[PBEsol] YAlO3 (R-3) (remark: without LO-TO splitting): top zone-centre optical mode = 669 cm⁻¹
[TASK] MgCN₂ (P6₃/mmc, #194): computed bandgap = 5.20 eV
[r²SCAN] Al5As4Sb (R3m): hole eff. mass (directional harmonic avg.) = 0.293 m0
[DSH+SOC] Cd₆HfO₈ (Fm-3m, #225): computed bandgap = 2.29 eV
[r²SCAN] Sr2Li2SiGe (P4mm): volume = 24.5 Å³/atom
[PBEsol] LuRuIn₅ (P4/mmm, #123): compression modulus = 83 GPa
[r²SCAN] Ta2Ag3Pd (Pm): DOS within ~0.4 eV of E_F = 0.494 states/eV per atom, shear modulus (VRH average) = 58.39 GPa, polycrystalline Young's modulus (Hill) = 157.5 GPa, highest zone-center phonon frequency of the computed cell = 193.4 cm⁻¹, VRH Poisson's ratio = 0.348, polycrystalline longitudinal elastic wave velocity v_l = 4.372 km/s
[r2SCAN+D3(BJ)] NbTe₂Br₂ (P-1, #2), (001)-plane biaxial strain: +4.5%, cell clamped out of plane: energy relative to the unstrained structure = 33.94 meV atom⁻¹, average in-plane normal stress (+ tensile, − compressive) = 3.673 GPa